Within transition-state theory on rev-vdW-DF2//r2SCAN+rVV10, H2O adsorbed on a full inhibitor layer of butanoic acid (bound by nPrCOOH + NH2* → C4H7O2* + NH3; 4.3 per nm²) on amorphous Si3N4 with 4.3 NH2 and 4.3 NH per nm² (1.16 nm² cell) (remark: r2SCAN+rVV10 missed its lab check on layers' densities and losses; one patch of a glass that a learned potential made; the slab has a lower form) is found to have a Arrhenius activation energy of molecular desorption (250 °C) of 0.50 eV, a log10 of the rate constant of molecular desorption in s⁻¹ (150 °C) of 10.0, a log10 of the rate constant of molecular desorption in s⁻¹ (250 °C) of 11.1, a log10 of the rate constant of molecular desorption in s⁻¹ (350 °C) of 11.9 and a log10 of the rate constant of molecular desorption in s⁻¹ (450 °C) of 12.4.
Hf(NO3)4 adsorbed on a full inhibitor layer of (dimethylamino)trimethylsilane (bound by SiMe3(NMe2) + H* → SiC3H9* + C2H7N; 2.5 per nm²), less one molecule per cell, on amorphous HfO2 with 6.7 OH per nm² (1.19 nm² cell) was studied in optB88-vdW//r2SCAN+rVV10 (remark: not checked against measurements; one patch of a glass that a learned potential made), where its molecular adsorption energy (negative if bound) equals -2.14 eV.
Within HSE06-D3(BJ)//r2SCAN+rVV10, the reaction MoCp2H2 → MoH(C5H5)2* + H* (MoCp2H2 = bis(cyclopentadienyl)dihydridomolybdenum) on amorphous Ta2O5 with 4.7 OH per nm² (1.27 nm² cell) (remark: not checked against measurements; one patch of a glass that a learned potential made; the slab has a lower form) is found to have a reaction energy (from the separated reactants to the adsorbed products) of -0.41 eV.
Within transition-state theory on rev-vdW-DF2//r2SCAN+rVV10, the reaction Ru(EtCp)(dmpd) → C14H19Ru* + H* (by C-H scission; Ru(EtCp)(dmpd) = (2,4-dimethylpentadienyl)(ethylcyclopentadienyl)ruthenium) at a full inhibitor layer of aniline (bound by aniline → C6H6N* + ½ H2; 5.4 per nm²), less one molecule per cell, on clean Cu(111) (1.48 nm² cell, gas at 10 Pa) (remark: not checked against measurements; a structure isn't fully relaxed; a surface atom is drawn up, over an unknown barrier; from a constrained structure, not a true saddle; the final products' energy is unknown; with estimated vibrations) is found to have a log10 of the net rate per site in s⁻¹, ignoring competing reactions (150 °C) of -31.5, a log10 of the net rate per site in s⁻¹, ignoring competing reactions (250 °C) of -25.7 and a log10 of the net rate per site in s⁻¹, ignoring competing reactions (350 °C) of -21.7.
Within optB88-vdW//r2SCAN+rVV10, the reaction Hf(NMe2)4 → C8H23HfN4* + H* (by C-H scission; Hf(NMe2)4 = tetrakis(dimethylamido)hafnium) at a full inhibitor layer of butyl(dimethylamino)dimethylsilane (bound by SiMe2(nBu)(NMe2) → SiC8H20N* + ½ H2; 1.9 per nm²), less one molecule per cell, on bare Ru(0001) (1.57 nm² cell) (remark: not checked against measurements; no path to this product was searched; the inhibitors move aside, over an unknown barrier) is found to have a reaction energy (from the separated reactants to the adsorbed products) of -2.30 eV.
Within rev-vdW-DF2//r2SCAN+rVV10, the reaction Ru(chd)(CO)3 → Ru(chd)(CO)2* + CO* (Ru(chd)(CO)3 = tricarbonyl(1,3-cyclohexadiene)ruthenium) at a full inhibitor layer of 3-hexyne (bound by hexyne → C6H9* + ½ H2; 2.8 per nm²) on TiN (100), bare (1.78 nm² cell) (remark: not checked against measurements; from a constrained structure, not a true saddle) is found to have a transition-state energy (relative to the separated reactants) of 0.95 eV, an activation barrier (from the adsorbed state) of 1.30 eV and a shift of the transition-state energy by the inhibitor (inhibited less uninhibited surface, each at its best site) of 1.41 eV.
Within ωB97M-V//r2SCAN+rVV10, the reaction O-H* + MoF6 → O-MoF5* + HF (with that O pulled off the surface in the product's settled form) on a-InGaZnO4 with a surface OH coverage of 6.9 per nm² (1.16 nm² cell) (remark: not checked against measurements; one patch of a glass that a learned potential made; other bonds change too; the slab has a lower form) is found to have a reaction energy (from the separated reactants to the adsorbed products) of -1.66 eV, a reaction energy (from the separated reactants to the separated products) of -0.78 eV and a desorption energy of the gaseous product of 0.88 eV.
The reaction HfCl4 → HfCl3* + Cl* at a full inhibitor layer of butylphosphonic acid (bound by BuPO3H2 → PC4H10O3* + ½ H2; 4.8 per nm²) on clean Pt(111) (1.67 nm² cell, gas at 10 Pa) was studied in transition-state theory on r2SCAN+rVV10 (remark: not checked against measurements; from a constrained structure, not a true saddle; the final products' energy is unknown; the inhibitors move aside, over an unknown barrier; with estimated vibrations), where its log10 of the net rate per site in s⁻¹, ignoring competing reactions (150 °C) equals -13.7, its log10 of the net rate per site in s⁻¹, ignoring competing reactions (250 °C) equals -11.1 and its log10 of the net rate per site in s⁻¹, ignoring competing reactions (350 °C) equals -9.3.
The reaction Si-H* + MoOCl4 → Si-(MoOCl4·H)* on Si(100)-(2×1), with one NH2 and one H on each dimer, and every NH2 on the same side of the row (1.18 nm² cell) was studied in rev-vdW-DF2//r2SCAN+rVV10 (remark: r2SCAN+rVV10 missed its lab check on barriers), where its transition-state energy (relative to the separated reactants) equals -0.32 eV.
Within transition-state theory on optB88-vdW//r2SCAN+rVV10, H2O adsorbed on a full inhibitor layer of acetylacetone (enol) (bound by Hacac → C5H7O2* + ½ H2; 2.7 per nm²) on clean Co(0001) (1.47 nm² cell, gas at 10 Pa) (remark: r2SCAN+rVV10 missed its lab check on layers' densities and losses) is found to have a log10 of the equilibrium fractional coverage by the intact molecule, ignoring reactions (250 °C) of -7.3.
Si2Cl6 adsorbed on a full inhibitor layer of aniline (bound by aniline → C6H6N* + ½ H2; 2.7 per nm²), less one molecule per cell, on clean W(110) (1.48 nm² cell, gas at 10 Pa) was studied in transition-state theory on rev-vdW-DF2//r2SCAN+rVV10 (remark: not checked against measurements; with estimated vibrations), where its log10 of the equilibrium fractional coverage by the intact molecule, ignoring reactions (400 °C) equals -8.7.
The reaction C6H17N2Si* → CH2* + C5H15N2Si* at a full inhibitor layer of bis(dimethylamino)dimethylsilane (bound by SiMe2(NMe2)2 → SiC6H17N2* + ½ H2; 2.0 per nm²) on clean Mo(110) (1.54 nm² cell) was studied in transition-state theory on r2SCAN+rVV10 (remark: this method missed its lab check on layers' densities and losses; faster ways of decomposing weren't searched; the product can fall back, so it assumes a further step that takes 1 s; the products may lie far above their lowest places; with estimated vibrations), where its log10 of the net rate per site in s⁻¹, ignoring competing reactions (150 °C) equals 4.5, its log10 of the net rate per site in s⁻¹, ignoring competing reactions (250 °C) equals 3.5, its log10 of the net rate per site in s⁻¹, ignoring competing reactions (350 °C) equals 2.9 and its log10 of the net rate per site in s⁻¹, ignoring competing reactions (450 °C) equals 2.4.
The reaction O-[C3H9Si]* + Mo(MeCp)(CO)2(NO) → O-Mo(CO)2(NO)* + [C3H9Si]MeCp (Mo(MeCp)(CO)2(NO) = dicarbonyl(methylcyclopentadienyl)(nitrosyl)molybdenum) at a full inhibitor layer of (dimethylamino)trimethylsilane (bound by SiMe3(NMe2) + H* → SiC3H9* + C2H7N; 2.8 per nm²) on a-SiO2 with a surface OH coverage of 4.1 per nm² (1.45 nm² cell, gas at 10 Pa) was studied in transition-state theory on optB88-vdW//r2SCAN+rVV10 (remark: not checked against measurements; from a constrained structure, not a true saddle; one patch of a glass that a learned potential made; the slab has a lower form; with estimated vibrations), where its log10 of the rate constant of the reaction from the adsorbed state in s⁻¹ (250 °C) equals -27.4.
Within transition-state theory on optB88-vdW//r2SCAN+rVV10 (no better than guessing on published processes), the initial uptake of trihydrido(trimethylamine)aluminium with no inhibitor on clean TiN(100) slab versus an a-Si3N4 slab with mixed termination (4.3 NH2 + 4.3 NH per nm²) (precursor at 10 Pa) (remark: r2SCAN+rVV10 missed its lab check on sticking probabilities; first steps on ideal surfaces, not a film's selectivity; one patch of a glass that a learned potential made; the limits are for a further step that takes 1 s or no time; the slab has a lower form; this approach missed its lab check on selectivity; uptake on TiN(100) may be too high) is found to have a lower limit of log10 of the uptake rate on TiN(100) over that on Si3N4 (350 °C) of -1.3 and a upper limit of log10 of the uptake rate on TiN(100) over that on Si3N4 (350 °C) of 0.0.
Within transition-state theory on rev-vdW-DF2//r2SCAN+rVV10, MoF6 adsorbed on clean Ta(110) (1.23 nm² cell) (remark: this method missed its lab check on desorption; the adsorbed molecule has a nearly broken bond) is found to have a Arrhenius activation energy of molecular desorption (250 °C) of 3.06 eV, a log10 of the rate constant of molecular desorption in s⁻¹ (150 °C) of -21.0, a log10 of the rate constant of molecular desorption in s⁻¹ (250 °C) of -14.0, a log10 of the rate constant of molecular desorption in s⁻¹ (350 °C) of -9.3 and a log10 of the rate constant of molecular desorption in s⁻¹ (450 °C) of -5.9.
The reaction O-H* + Ru(tmm)(CO)3 → O-Ru(CO)3(tmm·H)* (Ru(tmm)(CO)3 = tricarbonyl(trimethylenemethane)ruthenium) at a full inhibitor layer of pyridine (bound by pyridine → pyridine*; 1.9 per nm²) on disordered RuO2 layer on Ru(0001), with 3.8 OH per nm² (a model of ruthenium's native oxide) (1.57 nm² cell) was studied in r2SCAN+rVV10 (remark: one patch of a glass that a learned potential made; the reference layer relaxed to a lower form), where its Bader charge of the reacting O atom at the transition state equals -0.96 e, its Bader charge of the reacting H atom at the transition state equals 0.33 e, its Bader charge of the reacting Ru atom at the transition state equals 0.95 e and its Bader charge of the reacting C atom at the transition state equals -0.23 e.
The reaction C4H12NOSi* + H2 → C4H13NOSi + H* at a full inhibitor layer of bis(dimethylamino)dimethylsilane (bound by SiMe2(NMe2)2 + H* → SiC4H12N* + C2H7N; 2.0 per nm²) on amorphous MoO3 with 4.1 OH per nm² (a model of molybdenum's native oxide) (1.46 nm² cell) was studied in optB88-vdW//r2SCAN+rVV10 (remark: r2SCAN+rVV10 missed its lab check on layers' densities and losses; one patch of a glass that a learned potential made), where its activation barrier (from the adsorbed state) equals 2.11 eV, its transition-state energy (relative to the separated reactants) equals 1.92 eV, its reaction energy (from the separated reactants to the adsorbed products) equals 0.64 eV, its reaction energy (from the separated reactants to the separated products) equals 2.36 eV and its desorption energy of the gaseous product equals 1.72 eV.
The reaction Ru(chd)(CO)2* + H2 → Ru(chd)(CO)2(H2) (which leaves the surface) on hydroxylated monoclinic ZrO2(-111), with 4.5 bridging OH per nm², carrying the product of Ru(chd)(CO)3 → Ru(chd)(CO)2* + CO (1.33 nm² cell, gas at 10 Pa) was studied in transition-state theory on rev-vdW-DF2//r2SCAN+rVV10 (remark: not checked against measurements), where its log10 of the net rate per site in s⁻¹, ignoring competing reactions (150 °C) equals -4.1, its log10 of the net rate per site in s⁻¹, ignoring competing reactions (250 °C) equals -2.5, its log10 of the net rate per site in s⁻¹, ignoring competing reactions (350 °C) equals -1.4 and its log10 of the net rate per site in s⁻¹, ignoring competing reactions (450 °C) equals -0.6.
Within r2SCAN+rVV10, the reaction [C4H9O3P]H* + MoO2Cl2 → [C4H9O3P]MoO2Cl* + HCl at a full inhibitor layer of butylphosphonic acid (bound by BuPO3H2 + OH* → PC4H10O3* + H2O; 1.4 per nm²), less one molecule per cell, on amorphous WO3 with 4.1 OH per nm² (a model of tungsten's native oxide) (1.46 nm² cell) (remark: not checked against measurements; a lower path may exist; from a constrained structure, not a true saddle; one patch of a glass that a learned potential made; the products lie above the transition state) is found to have a transition-state energy (relative to the separated reactants) of -0.30 eV.
The reaction Mo(CO)6 → Mo(CO)5* + CO* on clean WC(0001) (W-terminated) (0.88 nm² cell) was studied in RPBE//r2SCAN+rVV10 (remark: not checked against measurements), where its reaction energy (from the separated reactants to the adsorbed products, with the surface annealed) equals -2.39 eV.
MoO2Cl2 adsorbed on a full inhibitor layer of octylphosphonic acid (bound by OctPO3H2 → OctPO3H2*; 4.5 per nm²), less one molecule per cell, on a-Al2O3 with a surface OH coverage of 7.2 per nm² (1.11 nm² cell) was studied in transition-state theory on optB88-vdW//r2SCAN+rVV10 (remark: not checked against measurements; one patch of a glass that a learned potential made; the reference layer relaxed to a lower form; the slab has a lower form; with estimated vibrations), where its Arrhenius activation energy of molecular desorption (400 °C) equals 0.84 eV, its log10 of the rate constant of molecular desorption in s⁻¹ (250 °C) equals 9.2, its log10 of the rate constant of molecular desorption in s⁻¹ (400 °C) equals 11.0 and its log10 of the rate constant of molecular desorption in s⁻¹ (550 °C) equals 12.2.
Within transition-state theory on r2SCAN+rVV10, the reaction MoOCl4 → MoOCl3* + Cl* on uncovered cubic TaN(100) in a distorted form (1.54 nm² cell, gas at 10 Pa) (remark: this method missed its lab check on sticking probabilities; a structure isn't fully relaxed; other bonds change too; the ideal slab's distortion is peculiar to this cell) is found to have a log10 of the reverse rate constant in s⁻¹ (250 °C) of 3.3 and a log10 of the reaction probability per collision (250 °C) of 0.0.